Calculated properties

aqueous hydrolysis of the Si-O bond joining Si(CH2Cl)(CH3)2 and OSiH3 in a silylated-oxide or low-k-film cluster model, with water as the only reagent, associative pathway in pure water, 3 extra explicit H2O; r2SCAN-D4/SMD//B3LYP-D4 (remark: this method missed its lab check); relative Gibbs energy of the pre-reactive complex (25 °C, separated reactants as zero) 20.2 kJ/mol; ΔG‡(TS1) vs. separated reactants (Si–O formation, 25 °C) 122.8 kJ/mol; free energy of intermediate 1 (adduct) at 25 °C with respect to the separated reactants 116.4 kJ/mol; ΔG of the second intermediate vs. separated reactants (adduct, 25 °C) 118.2 kJ/mol; G_rel of TS3 (breaking Si···O bond, 2 H transfers, zero at separated reactants, 25 °C) 115.9 kJ/mol; ΔG of the product complex vs. separated reactants (25 °C) 26.6 kJ/mol